First-principles data

formula & system & functional & remark & result \\
\hline
dried amorphous SiO2, with strained, exposed Si and 1.4 free OH per nm² & reaction [C6H5N]H* + HfCl4 → [C6H5N]HfCl3* + HCl at a full inhibitor layer of aniline (bound by aniline → C6H6N* + H*; 1.4 per nm²), less one molecule per cell,, 1.45 nm² cell, gas at 10 Pa & transition-state theory on rev-vdW-DF2//r2SCAN+rVV10 & not checked against measurements; an unconfirmed saddle; one patch of a glass that a learned potential made; the slab has a lower form; with estimated vibrations & log10 of the net rate per site in s⁻¹, ignoring competing reactions (150 °C) -8.1; log10 of the net rate per site in s⁻¹, ignoring competing reactions (250 °C) -6.3; log10 of the net rate per site in s⁻¹, ignoring competing reactions (350 °C) -5.4 \\
bare Ru(0001) & reaction MoO2Br2 → MoO2Br* + Br*, 1.01 nm² cell, gas at 10 Pa & transition-state theory on optB88-vdW//r2SCAN+rVV10 & r2SCAN+rVV10 missed its lab check on sticking probabilities; an upper limit; no saddle was found; the adsorbed molecule has a nearly broken bond & log10 of the net rate per site in s⁻¹, ignoring competing reactions (150 °C) 4.2; log10 of the net rate per site in s⁻¹, ignoring competing reactions (250 °C) 4.1; log10 of the net rate per site in s⁻¹, ignoring competing reactions (350 °C) 4.1; log10 of the net rate per site in s⁻¹, ignoring competing reactions (450 °C) 4.1 \\
clean Cu(111) surface & reaction RuO4 → RuO4* (between the inhibitors) at a full inhibitor layer of trichloro(propyl)silane (bound by Si(nPr)Cl3 → SiC3H7Cl2* + Cl*; 2.0 per nm²), 1.48 nm² cell, gas at 10 Pa & transition-state theory on optB88-vdW//r2SCAN+rVV10 & not checked against measurements; from a constrained structure, not a true saddle; the inhibitors move aside, over an unknown barrier; the top may be a constrained point on the way into the layer; with estimated vibrations & log10 of the net rate per site in s⁻¹, ignoring competing reactions (150 °C) 3.8; log10 of the net rate per site in s⁻¹, ignoring competing reactions (250 °C) 3.3; log10 of the net rate per site in s⁻¹, ignoring competing reactions (350 °C) 2.9 \\
clean W(110) surface & reaction [C2H3O2]* + HfCpCl3 → Cl* + [C2H3O2]Hf(C5H5)Cl2* (HfCpCl3 = trichloro(cyclopentadienyl)hafnium) at a full inhibitor layer of acetic acid (bound by AcOH → C2H3O2* + ½ H2; 7.4 per nm²), 1.48 nm² cell, gas at 10 Pa & transition-state theory on rev-vdW-DF2//r2SCAN+rVV10 & not checked against measurements; from a constrained structure, not a true saddle; the final products' energy is unknown; with estimated vibrations & log10 of the net rate per site in s⁻¹, ignoring competing reactions (150 °C) -53.1; log10 of the net rate per site in s⁻¹, ignoring competing reactions (250 °C) -43.3; log10 of the net rate per site in s⁻¹, ignoring competing reactions (350 °C) -36.6 \\
a-TiO$_2$ with a surface OH coverage of 4.1 per nm² & reaction [C5H7O2]* + MoO2Cl2 → Cl* + [C5H7O2]MoO2Cl* at a full inhibitor layer of acetylacetone (enol) (bound by Hacac + OH* → C5H7O2* + H2O; 2.0 per nm²), less one molecule per cell,, 1.46 nm² cell, gas at 10 Pa & transition-state theory on r2SCAN+rVV10 & not checked against measurements; one patch of a glass that a learned potential made; the product can fall back, so it assumes a further step that takes 1 s; with estimated vibrations & log10 of the net rate per site in s⁻¹, ignoring competing reactions (250 °C) -4.7; log10 of the net rate per site in s⁻¹, ignoring competing reactions (400 °C) -6.6; log10 of the net rate per site in s⁻¹, ignoring competing reactions (550 °C) -7.8 \\
a-HfO$_2$ with a surface OH coverage of 6.7 per nm² & reaction [C4H9O3P]H* + HfCp(NMe2)3 → [C4H9O3P]Hf(C5H5)(NMe2)2* + HNMe2 (HfCp(NMe2)3 = (cyclopentadienyl)tris(dimethylamido)hafnium) at a full inhibitor layer of butylphosphonic acid (bound by BuPO3H2 + OH* → PC4H10O3* + H2O; 3.3 per nm²), less one molecule per cell,, 1.19 nm² cell, gas at 10 Pa & transition-state theory on ωB97M-V//r2SCAN+rVV10 & not checked against measurements; from a constrained structure, not a true saddle; one patch of a glass that a learned potential made; with estimated vibrations & log10 of the net rate per site in s⁻¹, ignoring competing reactions (150 °C) 3.0; log10 of the net rate per site in s⁻¹, ignoring competing reactions (250 °C) 1.1; log10 of the net rate per site in s⁻¹, ignoring competing reactions (350 °C) -0.2 \\
a-Al$_2$O$_3$ with a surface OH coverage of 7.2 per nm² & reaction O-H* + Ti(NMe2)4 → O-Ti(NMe2)3* + HNMe2 (Ti(NMe2)4 = tetrakis(dimethylamido)titanium), 1.11 nm² cell, gas at 10 Pa & transition-state theory on optB88-vdW//r2SCAN+rVV10 & r2SCAN+rVV10 missed its lab check on sticking probabilities; one patch of a glass that a learned potential made; other bonds change too; the slab has a lower form & log10 of the net rate per site in s⁻¹, ignoring competing reactions (150 °C) 4.2; log10 of the net rate per site in s⁻¹, ignoring competing reactions (250 °C) 4.2; log10 of the net rate per site in s⁻¹, ignoring competing reactions (350 °C) 3.5; log10 of the net rate per site in s⁻¹, ignoring competing reactions (450 °C) 2.2 \\
clean (100) surface of TiN & reaction [C5H7O2]* + Mo(NMe2)4 → NMe2* + [C5H7O2]Mo(NMe2)3* (Mo(NMe2)4 = tetrakis(dimethylamido)molybdenum) at a full inhibitor layer of acetylacetone (enol) (bound by Hacac → C5H7O2* + ½ H2; 3.4 per nm²), less one molecule per cell,, 1.78 nm² cell, gas at 10 Pa & transition-state theory on rev-vdW-DF2//r2SCAN+rVV10 & not checked against measurements; an unconfirmed saddle; other bonds change too; the product can fall back, so it assumes a further step that takes 1 s; with estimated vibrations & log10 of the net rate per site in s⁻¹, ignoring competing reactions (150 °C) -32.6; log10 of the net rate per site in s⁻¹, ignoring competing reactions (250 °C) -27.7; log10 of the net rate per site in s⁻¹, ignoring competing reactions (350 °C) -24.7 \\
amorphous Si$_3$N$_4$ film surface with NH$_2$ and NH site densities of 4.3 and 4.3 nm⁻², respectively & reaction [C4H8O]* + Ru(tmm)(CO)3 → [C4H8O]Ru(tmm)(CO)2* + CO (Ru(tmm)(CO)3 = tricarbonyl(trimethylenemethane)ruthenium) at a full inhibitor layer of butanal (bound by butanal → C4H8O*; 0.9 per nm²), 1.16 nm² cell, gas at 10 Pa & transition-state theory on rev-vdW-DF2//r2SCAN+rVV10 & not checked against measurements; a spectator ligand has slipped on or left its metal; its edge-sharing tetrahedra may be unusually reactive; one patch of a glass that a learned potential made; the slab has a lower form; with estimated vibrations & log10 of the net rate per site in s⁻¹, ignoring competing reactions (150 °C) -28.5; log10 of the net rate per site in s⁻¹, ignoring competing reactions (250 °C) -23.1; log10 of the net rate per site in s⁻¹, ignoring competing reactions (350 °C) -19.4 \\
Cu$_2$O(100) with 5.6 bridging OH per 100 Å² (model for the native oxide on copper) & reaction O-H* + Ru(EtCp)2 → O-Ru(EtCp)* + EtCpH (Ru(EtCp)2 = bis(ethylcyclopentadienyl)ruthenium), 1.43 nm² cell, gas at 10 Pa & transition-state theory on optB88-vdW//r2SCAN+rVV10 & r2SCAN+rVV10 missed its lab check on sticking probabilities; with estimated vibrations & log10 of the net rate per site in s⁻¹, ignoring competing reactions (150 °C) -13.8; log10 of the net rate per site in s⁻¹, ignoring competing reactions (250 °C) -10.9; log10 of the net rate per site in s⁻¹, ignoring competing reactions (350 °C) -9.0; log10 of the net rate per site in s⁻¹, ignoring competing reactions (450 °C) -7.6 \\
native oxide of tungsten, modeled as amorphous WO$_3$ with 4.1 OH per nm² & reaction O-H* + RuO4 → O* and (RuO4·H)*, 1.46 nm² cell, gas at 10 Pa & transition-state theory on rev-vdW-DF2//r2SCAN+rVV10 & this method missed its lab check on sticking probabilities; one patch of a glass that a learned potential made; the product can fall back, so it assumes a further step that takes 1 s; with estimated vibrations & log10 of the net rate per site in s⁻¹, ignoring competing reactions (150 °C) -19.6; log10 of the net rate per site in s⁻¹, ignoring competing reactions (250 °C) -18.1; log10 of the net rate per site in s⁻¹, ignoring competing reactions (350 °C) -17.1; log10 of the net rate per site in s⁻¹, ignoring competing reactions (450 °C) -16.3 \\
silicon (100)-(2×1) surface in which every dimer carries one OH group and one hydrogen atom (OH always on the same side of the row) & reaction OH* + BuSH → SBu* + H2O (BuSH = butanethiol), 1.18 nm² cell, gas at 10 Pa & transition-state theory on rev-vdW-DF2//r2SCAN+rVV10 & this method missed its lab check on sticking probabilities & log10 of the net rate per site in s⁻¹, ignoring competing reactions (150 °C) -7.0; log10 of the net rate per site in s⁻¹, ignoring competing reactions (250 °C) -6.0; log10 of the net rate per site in s⁻¹, ignoring competing reactions (350 °C) -5.3; log10 of the net rate per site in s⁻¹, ignoring competing reactions (450 °C) -4.8 \\
Co native oxide surface model: wurtzite CoO(0001), 5.7 OH/nm², all bridging & reaction MoOF4 → MoOF3* + F*, 1.40 nm² cell, gas at 10 Pa & transition-state theory on optB88-vdW//r2SCAN+rVV10 & r2SCAN+rVV10 missed its lab check on sticking probabilities; a higher saddle may lie on the way; includes a rearrangement of the surface; other bonds change too; the product can fall back, so it assumes a further step that takes 1 s; this method nearly closes the oxide's gap & log10 of the net rate per site in s⁻¹, ignoring competing reactions (150 °C) -1.2; log10 of the net rate per site in s⁻¹, ignoring competing reactions (250 °C) -0.9; log10 of the net rate per site in s⁻¹, ignoring competing reactions (350 °C) -0.6; log10 of the net rate per site in s⁻¹, ignoring competing reactions (450 °C) -0.5 \\
a-Ta$_2$O$_5$ with a surface OH coverage of 4.7 per nm² & reaction [C5H7O2]* + HfCl4 → Cl* + [C5H7O2]HfCl3* at a full inhibitor layer of acetylacetone (enol) (bound by Hacac + OH* → C5H7O2* + H2O; 3.1 per nm²), 1.27 nm² cell, gas at 10 Pa & transition-state theory on HSE06-D3(BJ)//r2SCAN+rVV10 & not checked against measurements; from a constrained structure, not a true saddle; in the adsorbed product the ligand only bridges to the surface; one patch of a glass that a learned potential made; the product can fall back, so it assumes a further step that takes 1 s; the slab has a lower form; the top may be a constrained point on the way into the layer; with estimated vibrations & log10 of the net rate per site in s⁻¹, ignoring competing reactions (150 °C) -6.5; log10 of the net rate per site in s⁻¹, ignoring competing reactions (250 °C) -5.3; log10 of the net rate per site in s⁻¹, ignoring competing reactions (350 °C) -4.4 \\
clean Mo(110) surface & reaction SiH2(NEt2)2 → SiH(NEt2)2* + H* (SiH2(NEt2)2 = bis(diethylamino)silane), 1.12 nm² cell, gas at 10 Pa & transition-state theory on rev-vdW-DF2//r2SCAN+rVV10 & this method missed its lab check on sticking probabilities; an upper limit; crowded by its periodic images; no saddle was found & log10 of the net rate per site in s⁻¹, ignoring competing reactions (150 °C) 4.3; log10 of the net rate per site in s⁻¹, ignoring competing reactions (250 °C) 4.2; log10 of the net rate per site in s⁻¹, ignoring competing reactions (350 °C) 4.2; log10 of the net rate per site in s⁻¹, ignoring competing reactions (450 °C) 4.2 \\
hydroxylated m-ZrO$_2$($\bar{1}$11) slab carrying 4.5 bridging OH per nm² & reaction O-H* + HfCl4 → O-HfCl3* + HCl at a full inhibitor layer of butylphosphonic acid (bound by BuPO3H2 + OH* → PC4H10O3* + H2O; 4.5 per nm²), 1.33 nm² cell, gas at 10 Pa & transition-state theory on optB88-vdW//r2SCAN+rVV10 & not checked against measurements; from a constrained structure, not a true saddle; the final products' energy is unknown; the reference layer relaxed to a lower form; with estimated vibrations & log10 of the net rate per site in s⁻¹, ignoring competing reactions (150 °C) -44.9; log10 of the net rate per site in s⁻¹, ignoring competing reactions (250 °C) -34.8; log10 of the net rate per site in s⁻¹, ignoring competing reactions (350 °C) -29.2 \\
clean C54-TiSi$_2$(001) surface & reaction Hf(NMe2)4 → C8H23HfN4* + H* (by C-H scission; Hf(NMe2)4 = tetrakis(dimethylamido)hafnium) at a full inhibitor layer of 3-hexyne (bound by hexyne → C6H9* + H*; 2.6 per nm²), 1.57 nm² cell, gas at 10 Pa & transition-state theory on rev-vdW-DF2//r2SCAN+rVV10 & not checked against measurements; a product has no bond to the surface, and might desorb; assumes that the H is carried off; the slab has a lower form; with estimated vibrations & log10 of the net rate per site in s⁻¹, ignoring competing reactions (150 °C) -20.5; log10 of the net rate per site in s⁻¹, ignoring competing reactions (250 °C) -17.9; log10 of the net rate per site in s⁻¹, ignoring competing reactions (350 °C) -16.2 \\